With r2SCAN, we obtain for RbPuO5As (C2/c) a magnitude of m_s(Pu) with SOC of 3.31 Bohr magnetons and a total spin moment M_spin with spin–orbit coupling (SOC) of 3.86 μB per formula unit.
Calculations on the nickel iron iodide NiFe2I8 (C2/m) with r2SCAN+U+rVV10 yield a magnitude of m_s(Ni) with SOC of 1.51 Bohr magnetons and a magnitude of m_s(Fe) with SOC of 3.76 Bohr magnetons.
Calculations on the strontium palladium plutonium sulfide SrPdPuS3 (P21/m) with r2SCAN yield a magnitude of m_s(Pu) with SOC of 4.23 Bohr magnetons and a total spin moment M_spin with spin–orbit coupling (SOC) of 4.29 μB per formula unit.
Calculations on CsLiCrTe3 (P21/m) with r2SCAN+rVV10 yield a magnitude of m_s(Cr) with SOC of 3.08 Bohr magnetons, a magnitude of m_s(Te) with SOC of 0.14 Bohr magnetons and a total spin moment M_spin with spin–orbit coupling (SOC) of 2.59 μB per formula unit.
Calculations on the lithium protactinium uranium sulfide Li3PaU3S8 (R-3m) with r2SCAN yield a magnitude of m_s(Pa) with SOC of 0.76 Bohr magnetons, a magnitude of m_s(U) with SOC of 2.35 Bohr magnetons and a total spin moment M_spin with spin–orbit coupling (SOC) of 9.60 μB per formula unit.
Calculations on the nickel platinum antimonide Ni2PtSb (P4/mmm) with r2SCAN yield a magnitude of m_s(Ni) with SOC of 0.18 Bohr magnetons.
With r2SCAN, we obtain for the tungsten manganese carbide W2Mn21C6 (Fm-3m) a magnitude of m_s(W) with SOC of 0.36 Bohr magnetons and a total spin moment M_spin with spin–orbit coupling (SOC) of 14.95 μB per formula unit.
With r2SCAN, we obtain for the potassium rhenium oxide K2ReO4 (C2/m) a magnitude of m_s(Re) with SOC of 0.28 Bohr magnetons.
Calculations on RhIrO4 (Cmmm) with r2SCAN yield a magnitude of m_s(Ir) with SOC of 0.12 Bohr magnetons.
With r2SCAN, we obtain for intermetallic GdURu2 (P4/mmm) a magnitude of m_s(Gd) with SOC of 7.14 Bohr magnetons, a magnitude of m_s(U) with SOC of 1.33 Bohr magnetons, a magnitude of m_s(Ru) with SOC of 0.38 Bohr magnetons and a total spin moment M_spin with spin–orbit coupling (SOC) of 8.23 μB per formula unit.
Calculations on the potassium plutonium bromide KPu2Br6 (P-31m) with r2SCAN+U yield a magnitude of m_s(Pu) with SOC of 5.05 Bohr magnetons and a total spin moment M_spin with spin–orbit coupling (SOC) of 10.72 μB per formula unit.
Calculations on KAmBr3 (Cmcm) with r2SCAN+rVV10 yield a magnitude of m_s(Am) with SOC of 6.44 Bohr magnetons and a total spin moment M_spin with spin–orbit coupling (SOC) of 6.87 μB per formula unit.